First-principles data

LAK on r2SCAN geometries predicts that an O atom (bonded to 2 Ga and 1 Zn; 2.83 Å from the defect) at an O vacancy holding one H (charge -1; as H on metal; the missing O was bonded to 2 Ga and 1 Zn; nearest metals Ga at 1.8 Å, Ga at 1.9 Å, Zn at 2.4 Å, Zn at 3.1 Å and Zn at 3.3 Å) in low-density amorphous InGaZnO$_4$ (5.24 g/cm³) (remark: such values missed their lab check; a learned potential made the glass; metals trap two of the electrons, and in HSE06 such forms are almost never as stable as charge +1) has a quadrupole coupling C_Q of ¹⁷O of 4.22 MHz. rev-vdW-DF2 predicts that the band of the Ge-H stretch of GeH bonded to B, Ge and two Si (one mode per cell) at the reacting site after the step BH3(g) → BH2* + H* (at the two atoms of one dimer (bare Ge and bare Ge)) on clean (2 × 1) Si(001) surface (cell area 2.4 nm²) (remark: the product may have lower forms) has a harmonic wavenumber of 1910 cm-1. ωB97X-D3(BJ) gives the complex of Sn(SiH$_3$)Cl with SiH$_3$Cl resulting from gas-phase silyl group transfer between SnCl$_2$ and Si$_2$H$_6$ (multiplicity: singlet) a Sn-Cl distance (bond that the reaction breaks) of 2.97 Å, a Sn-Cl Mayer bond order (bond that the reaction breaks) of 0.23, a Si-Si distance (bond that the reaction breaks) of 4.41 Å, a Si-Si Mayer bond order (bond that the reaction breaks) of 0.00, a Sn-Si distance (bond that the reaction forms) of 2.62 Å and a Sn-Si Mayer bond order (bond that the reaction forms) of 0.94. transition-state theory on PBE0-D3(BJ) predicts that the gas-phase reaction TaCl5 + H2O → TaCl4(OH) + HCl (remark: not checked against measurements; the barrier from the reactants' complex may be much higher) has a log10 of the rate per molecule in s⁻¹ under 100 Pa of the co-reactant (200 °C) of 2.1, a log10 of the rate per molecule in s⁻¹ under 100 Pa of the co-reactant (300 °C) of 2.3 and a log10 of the rate per molecule in s⁻¹ under 100 Pa of the co-reactant (400 °C) of 2.4. PBEsol on r2SCAN+rVV10 geometries gives a free-standing (011) film of 8 cation layers cut from monoclinic (P21/c) ZrO2 (with 3 HCl taken up on each face per 38 Å² cell) (remark: not checked against measurements) a surface energy (mean of both faces, relative to the crystal and free HCl at 0 K) of -0.3 J/m², an energy relative to the bulk monoclinic (P21/c) phase and free HCl at 0 K of -100.8 meV per cation and an energy change from the bare film (per HCl taken up, negative if favorable) of -1.445 eV. PBEsol on r2SCAN geometries predicts that the model's 40 Hf atoms bonded to seven O in the monoclinic HfO2(001) in a stack of monoclinic HfO$_2$(001) sandwiched between Ti$_3$AlC(001) electrodes (remark: atoms' shifts narrowly missed their lab check; one small model of the interface; the stack's own moments are left out; the shift's zero is unsure by a few tenths of an eV; the frozen core made Hf's shifts 21% too large in test molecules) has a mean initial-state Hf 4f binding-energy shift (relative to the mean line 3 to 5.5 Å from the metal in the monoclinic HfO2(001)) of 0.11 eV, a lowest initial-state Hf 4f binding-energy shift (relative to the mean line 3 to 5.5 Å from the metal in the monoclinic HfO2(001)) of -0.07 eV and a highest initial-state Hf 4f binding-energy shift (relative to the mean line 3 to 5.5 Å from the metal in the monoclinic HfO2(001)) of 0.32 eV. a mean-field microkinetic model on RPBE//rev-vdW-DF2 (worse than guessing on published processes) predicts that thermal atomic layer deposition of MoSi$_2$ from MoO$_2$Cl$_2$ followed by SiH$_3$CH$_3$ on the Si-terminated (112) surface of tetragonal MoSi$_2$ (doses: 10 Pa for 2 s then 100 Pa for 10 s, with 5 s purges) (remark: this model missed its lab check; some by-products' volatility is assumed; saturation is unsure, as dense layers rebuild the surface; no growth of MoSi2, with solid SiO2 favoured; that may be false, as this functional puts deposition too far uphill; not yet steady) has a net Mo growth per cycle (100 °C) of 0.016 atoms/nm², a net Si growth per cycle (100 °C) of -0.0089 atoms/nm², a net Mo growth per cycle (200 °C) of 0.00 atoms/nm², a net Si growth per cycle (200 °C) of 0.00 atoms/nm², a net Mo growth per cycle (300 °C) of 0.00 atoms/nm² and a net Si growth per cycle (300 °C) of 0.024 atoms/nm². transition-state theory on rev-vdW-DF2//r2SCAN+rVV10 gives bis(ethylcyclopentadienyl)ruthenium adsorbed on a full inhibitor layer of methanethiol (bound by MeSH → CH3S* + ½ H2; 6.1 per nm²), less one molecule per cell, on Cu(111) (clean surface) (1.48 nm² supercell) (remark: not checked against measurements; the inhibitors move aside, over an unknown barrier; with estimated vibrations) a Arrhenius activation energy of molecular desorption (250 °C) of 0.61 eV, a log10 of the rate constant of molecular desorption in s⁻¹ (150 °C) of 10.9 and a log10 of the rate constant of molecular desorption in s⁻¹ (250 °C) of 12.3. RPBE//rev-vdW-DF2 gives the reaction TiF* + H* → Ti* + HF* on Si-terminated C49-TiSi2(021) (axes a < c < b) (remark: only an estimate, as no saddle converged) an activation barrier from the separately adsorbed reactants of 2.89 eV. r2SCAN-D4//ωB97X-D3(BJ) predicts that the reaction InOI(g) + e⁻ → InI⁺(g) + O⁻(g) + e⁻ (remark: not checked against measurements) has a thermochemical threshold energy at 0 K of 9.76 eV. DD-RSH-CAM predicts that a Li-for-Si substitution ($\mathrm{Li_{Si}}$) in β-Si$_3$N$_4$ has an emission width at 300 K (electron capture at charge -2) of 0.76 eV. (RPA+rSE)@PBEsol//r2SCAN+rVV10 predicts that the reaction HF(g) → HF(surface, split or whole) on initially bare Si0.5Ge0.5(100), with buckled dimers (p(2×2)), after adsorbing 6.5 HF per nm² (1.23 nm² surface cell) (remark: r2SCAN+rVV10 missed its lab check on metals; a rebuilt layer, which a real surface needn't reach; one random arrangement of the alloy) has a mean reaction energy (from zero up to this coverage) of -2.19 eV. ωB97M-V//ωB97X-D3(BJ) gives electron-impact dissociative attachment of MgCl(NCO) gas forming Mg(NCO) and Cl⁻ (remark: not checked against measurements) a thermochemical threshold energy at 0 K of 1.25 eV. PW6B95-D3(BJ)//ωB97X-D3(BJ) gives the gas-phase protolysis WOCl4 + (CH3)3CNH2 → WO((CH3)3CNH)Cl3 + HCl (remark: the same calculation in ωB97M-V missed its lab check on activation energies) an activation enthalpy at 298 K (from separated reactants, singlet path) of 24.3 kJ/mol. r2SCAN + dilute-defect thermodynamics predicts that interstitial Al ($\mathrm{Al_{i}}$) in cubic RhAl [#221] (Al interstitial sharing a Rh site with the Rh atom, Al-Rh axis ≈ ⟨1-10⟩) (remark: not checked against measurements) has an effective (Arrhenius) formation energy at 300 °C (stoichiometric crystal) of 8.08 eV, an effective (Arrhenius) formation energy at 300 °C (0.2 at.% excess Al) of 7.24 eV and an effective (Arrhenius) formation energy at 300 °C (0.2 at.% excess Rh) of 8.92 eV. optB88-vdW//rev-vdW-DF2 predicts that Co(CO)$_3$(NO)* dissociation into Co(CO)$_3$* and NO* on Co(0001) (remark: this method puts whole depositions too far uphill; a ligand is bound by another atom than usual) has a reaction energy (each species adsorbed separately) of -0.20 eV. r2SCAN+rVV10 gives Pca2₁ ZrO$_2$ with 3.12% Be on cation sites, compensated by vacancies on 1.56% of O sites ((111) film, -2% biaxial strain, one Zr$_{31}$BeO$_{63}$ SQS) a volume per cation site of 33.09 Å³, a mean polar displacement of the anions from their fluorite sites of 0.287 Å and a mean in-plane stress (positive if tensile) of -8.0 GPa. rev-vdW-DF2 gives the fragmentation of adsorbed SiI$_2$N(CH$_3$)$_2$ into N(CH$_3$)$_2$ and SiI$_2$ adspecies on Si-terminated Mo$_3$Si(110) (remark: not checked against measurements) a reaction energy (each species adsorbed separately) of 0.17 eV. ωB97M-V//ωB97X-D3(BJ) gives gaseous NiCl2(thf) (name: dichloro(tetrahydrofuran)nickel) a Ni 3d share of the extra electron's orbital in the relaxed anion of 89 %, a Cl 3p share of the extra electron's orbital in the relaxed anion of 9 % and a root-mean-square radius of the extra electron's orbital in the relaxed anion of 1.1 Å. RPBE + dilute-defect thermodynamics predicts that orthorhombic Rh$_2$Si [#62] (0.2 at.% Rh-rich) (remark: the same calculation in r2SCAN missed its lab check on diffusion in compounds; a lower path may exist) has an effective activation energy at 300 °C of diffusion by the Rh antisite-vacancy pair, formation plus migration (along a) of 2.75 eV and an effective activation energy at 300 °C of diffusion by the divacancy, formation plus migration (along a) of 3.32 eV. transition-state theory on rev-vdW-DF2//r2SCAN+rVV10 (no better than guessing on published processes) predicts that the initial uptake of MoCl5 after the inhibitor C6H6 (100 Pa; a layer with a one-molecule gap in each cell wherever it stays) on bare W(110) against amorphous Si$_3$N$_4$ having 4.3 NH$_2$ and 4.3 NH sites per nm² (10 Pa precursor partial pressure) (remark: this method missed its lab check on sticking probabilities; first steps on ideal surfaces, not a film's selectivity; one patch of a glass that a learned potential made; the slab has a lower form; this approach missed its lab check on selectivity; uptake on Si3N4 may be too high; uptake on W(110) may be too high) has a log10 of the uptake rate on W(110) over that on Si3N4 (250 °C) of 0.0 and a log10 of the uptake rate on W(110) over that on Si3N4 (400 °C) of 0.5. LAK on r2SCAN geometries predicts that an O atom (bonded to 1 Ga and 2 Zn; 2.46 Å from the defect) at interstitial H (charge -1; as H on metal; nearest metals Zn at 1.7 Å, Zn at 1.9 Å, In at 2.2 Å, Zn at 2.7 Å and Ga at 3.5 Å) in amorphous multicomponent oxide with In, Ga and Zn cations in a mole ratio of 1:1:2 (remark: such values missed their lab check; a learned potential made the glass; usually not the lowest form at this charge) has a quadrupole coupling C_Q of ¹⁷O of 3.34 MHz. rev-vdW-DF2//r2SCAN+rVV10 gives the reaction O-H* + Ru(cymene)(chd) → O-Ru(chd)(cymene·H)* (Ru(cymene)(chd) = (1,3-cyclohexadiene)(p-cymene)ruthenium) on amorphous HfO$_2$ with 6.7 OH/nm² (1.19 nm² supercell) (remark: r2SCAN+rVV10 missed its lab check on barriers; a lower path may exist; one patch of a glass that a learned potential made) an activation barrier (from the adsorbed state) of 1.51 eV and a transition-state energy (relative to the separated reactants) of 0.35 eV. rev-vdW-DF2 on r2SCAN+rVV10 geometries gives Zr single atom on freestanding graphene with a one-hexagon pore whose 6 edge atoms are singly passivated by F (remark: the same calculation in r2SCAN+rVV10 missed its lab check) an energy relative to the free atom (at the transition state for passing through) of -2.23 eV and an energy relative to an adatom on the pristine sheet (at the transition state for passing through) of -0.08 eV.